Simulation summary

Compound & Symmetry & Case & Functional & Result \\
\hline
SrCu & #166 & -1% uniaxial strain parallel to [0001] & r2SCAN & lattice parameter a 4.294 Å; c-axis length 23.23 Å; D$_{calc}$ 4.060 g/cm3; mean NN distance 2.830 Å; min. Sr–1NN distance 3.180 Å; maximum first-shell Sr–neighbour separation r$_{max}$ 3.187 Å \\
InAlWO6 & P-31c & +3% biaxial strain in the (0001) plane & HSE06 & calculated minimum direct energy gap 4.031 eV \\